Simulation summary

Q: What does optB88-vdW//rev-vdW-DF2 give for the reaction Ru(C6H6)(chd)* → Ru(C6H6)* + chd* on Ru(0001) precovered with 1.3 chd per nm² (1.59 nm² cell, chd: 1,3-cyclohexadiene) (remark: the same calculation in rev-vdW-DF2 missed its lab check on clean surfaces' barriers; the search may have missed a lower arrangement of the layer; the clean surface's value is doubtful; only an estimate, as no saddle converged; it binds differently on the clean surface)?
A: The ΔETS relative to the clean surface (gas-phase reference for both) is 2.13 eV.

Task: estimate the r2SCAN+rVV10//rev-vdW-DF2 result for H2(ads) → 2 H(ads) on Mo(110) with 8.9 preadsorbed Cl atoms per nm² (1.12 nm² cell) (remark: the same calculation in rev-vdW-DF2 missed its lab check on clean surfaces' barriers; it binds differently on the clean surface).
Answer: ΔETS relative to the clean surface (gas-phase reference for both) 0.85 eV

Q: What does r2SCAN+rVV10//rev-vdW-DF2 give for the reaction Ir(EtCp)(chd)* → Ir(EtCp)* + chd* on Ir(211) precovered with 1.6 (EtCp) per nm² (1.82 nm² cell, chd: 1,3-cyclohexadiene) (remark: the same calculation in rev-vdW-DF2 missed its lab check on clean surfaces' barriers; it binds differently on the clean surface; the clean surface's value is doubtful)?
A: The ΔETS relative to the clean surface (gas-phase reference for both) is 1.98 eV.

Q: What does optB88-vdW//rev-vdW-DF2 give for N2H4* dissociation into NH2NH* + H* on the Rh(111) surface at an acac coverage of 1.9 nm⁻² (1.57 nm² cell, acac: acetylacetonate) (remark: the same calculation in rev-vdW-DF2 missed its lab check on clean surfaces' barriers; the barrier may be too high, as the path starts above the reactants' lowest state; the clean surface's cell may differ in width)?
A: The ΔETS relative to the clean surface (gas-phase reference for both) is -0.05 eV.